First-principles data

4H-SiC (P6₃mc), nitrogen interstitial defect paired with an oxygen interstitial defect (Nᵢ–Oᵢ), 4H polytype, charge -1, Cs symmetry, local vibrational mode: the 4th highest of 5, mostly of atoms other than the defect's N and O
functional: r²SCAN
remark: may lie within the host's longitudinal optical band
harmonic wavenumber shift on replacing ¹²C with ¹³C at a neighboring site 1.42 Å from the defect N atom: -29.1 cm^-1

α-quartz SiO2 (P3221), B on Si's site next to B on Si's site, charge -1, C1 symmetry, local vibrational mode: the 3rd highest of 3, shared by the defect's B and B, in a phonon gap
functional: r²SCAN
remark: its lab check passed, but had no case like this; may lie within the host's longitudinal optical band
isotopic shift of the harmonic frequency on replacing both ¹¹B atoms of the defect with ¹⁰B: 21.5 cm^-1

monoclinic HfO2 (P21/c), N on O's site next to Sr on Hf's site, charge +2, at a 3-fold site of O, C1 symmetry, local vibrational mode: the highest of 2, mainly a stretch of O-N
functional: r²SCAN
remark: its lab check passed, but had no case like this
ν_harm(¹⁵N) − ν_harm(¹⁴N) for isotopic substitution of the defect N: -22.6 cm^-1
harmonic isotopic shift on replacing ¹⁶O with ¹⁸O at a site 1.34 Å from the defect's N: -19.4 cm^-1

zinc-blende InP (F-43m), C on P's site next to S on P's site, charge 0, Cs symmetry, local vibrational mode: the 2nd highest of 3
functional: r²SCAN
¹²C→¹³C isotope shift of the harmonic frequency for the defect's C atom: -19.9 cm^-1

HfSiO4 (I41/amd), N on O's site next to interstitial H, charge +2, C1 symmetry, local vibrational mode: the 2nd highest of 4, a bend or wag of H across its bond to N
functional: r²SCAN
ν_harm(¹⁵N) − ν_harm(¹⁴N) for isotopic substitution of the defect N: -1.9 cm^-1
harmonic isotopic shift on replacing ¹⁶O with ¹⁸O at a site 1.51 Å from the defect's N: -3.1 cm^-1

α-Al2O3 (R-3c), Ga on Al's site next to interstitial O, charge 0, C1 symmetry, local vibrational mode: the only one, mainly a stretch of O-O
functional: r²SCAN
remark: its lab check passed, but had no case like this
harmonic ¹⁶O → ¹⁸O isotope shift for the defect O atom: -28.6 cm^-1
harmonic ¹⁶O → ¹⁸O isotope shift for an O atom 1.46 Å from the defect O atom: -27.2 cm^-1

Si-I, germanium at a substitutional site paired with a hydrogen interstitial defect (Ge_{Si}–Hᵢ), charge -1, C3v symmetry, local vibrational mode: the highest of 2, mainly a stretch of Si-H
functional: r²SCAN
remark: rough, as the stretch pulls hard on its neighbours
harmonic frequency shift on replacing the defect's hydrogen with deuterium: -370.2 cm^-1
harmonic isotopic frequency ratio ω_H/ωD (D substituted for the H atom of the defect): 1.398

β-Si₃N₄ (P6₃/m), magnesium substitutional on silicon paired with a hydrogen interstitial defect (Mg_{Si}–Hᵢ), charge -1, C1 symmetry, local vibrational mode: the 2nd highest of 3 found about its light atoms, a bend or wag of H across its bond to N
functional: r²SCAN
remark: further local modes may be missing
harmonic wavenumber shift Δν for ¹⁵N-for-¹⁴N substitution at one nitrogen atom 1.04 Å from the defect's hydrogen: -3.6 cm^-1

zinc-blende SiGe (F-43m), P on Ge's site next to interstitial H, an ordered alloy, charge 0, C3v symmetry, local vibrational mode: the highest of 4, mainly a stretch of Si-H
functional: r²SCAN
harmonic frequency shift on replacing the defect's hydrogen with deuterium: -525.6 cm^-1
harmonic isotopic frequency ratio ω_H/ωD (D substituted for the H atom of the defect): 1.395
Δω_harm (²⁸Si→³⁰Si, one Si at 1.54 Å from defect H): -1.6 cm^-1

Ge-I, boron at a substitutional site paired with tin at a substitutional site (B_{Ge}–Sn_{Ge}), at the measured lattice, charge -1, C3v symmetry, local vibrational mode: the highest of 2, 2-fold degenerate
functional: r²SCAN
harmonic vibrational frequency shift on substituting ¹⁰B for the defect's ¹¹B: 25.0 cm^-1

cubic Sc₂O₃ (Ia3̄), nitrogen substitutional on oxygen paired with a scandium-site vacancy (N_{O}–V_{Sc}), charge +2, C1 symmetry, local vibrational mode: the 2nd highest of 3, an asymmetric O-N-O stretch
functional: r²SCAN
remark: its lab check passed, but had no case like this
ν_harm(¹⁵N) − ν_harm(¹⁴N) for isotopic substitution of the defect N: -25.8 cm^-1
harmonic isotopic shift on replacing ¹⁶O with ¹⁸O at a site 1.27 Å from the defect's N: -20.0 cm^-1

bixbyite In₂O₃ (Ia3̄), nitrogen substitutional on oxygen paired with a silicon substitutional on indium (N_{O}–Si_{In}), charge 0, C1 symmetry, local vibrational mode: the 5th highest of 7 found about its light atoms
functional: r²SCAN
remark: its lab check passed, but had no case like this; the structure may be metastable in r2SCAN
ν_harm(¹⁵N) − ν_harm(¹⁴N) for isotopic substitution of the defect N: -0.6 cm^-1
Δω_harm (²⁸Si→³⁰Si at defect Si): -3.9 cm^-1

wurtzite ZnO, carbon substitutional on oxygen (C_{O}), charge -1, Cs symmetry, local vibrational mode: the highest of 3, mainly a stretch of Zn-C
functional: r²SCAN
remark: its lab check passed, but had no case like this
¹²C→¹³C isotope shift of the harmonic frequency for the defect's C atom: -20.0 cm^-1

hexagonal GaN, silicon substitutional on gallium paired with a hydrogen interstitial defect (Si_{Ga}–Hᵢ), charge 0, Cs symmetry, local vibrational mode: the 7th highest of 11, in a phonon gap
functional: r²SCAN
remark: its lab check passed, but had no case like this
Δω_harm (²⁸Si→³⁰Si at defect Si): -1.3 cm^-1

monoclinic Ga₂O₃, oxygen-site vacancy paired with a hydrogen interstitial defect (V_{O}–Hᵢ), charge +1, at a 3-fold site of O, Cs symmetry, local vibrational mode: the only one, mainly a stretch of Ga-H
functional: r²SCAN
remark: the H fills the vacancy
harmonic frequency shift on replacing the defect's hydrogen with deuterium: -472.8 cm^-1
harmonic isotopic frequency ratio ω_H/ωD (D substituted for the H atom of the defect): 1.403

monoclinic ZrO₂ (P2₁/c), silicon substitutional on zirconium paired with a hydrogen interstitial defect (Si_{Zr}–Hᵢ), charge -1, C1 symmetry, local vibrational mode: the 3rd highest of 6
functional: r²SCAN
remark: its lab check passed, but had no case like this
harmonic frequency shift on replacing the defect's hydrogen with deuterium: -12.7 cm^-1
harmonic isotopic frequency ratio ω_H/ωD (D substituted for the H atom of the defect): 1.014
Δω_harm (²⁸Si→³⁰Si at defect Si): -2.9 cm^-1
harmonic isotopic shift on replacing ¹⁶O with ¹⁸O at a site 1.64 Å from the defect's Si: -20.6 cm^-1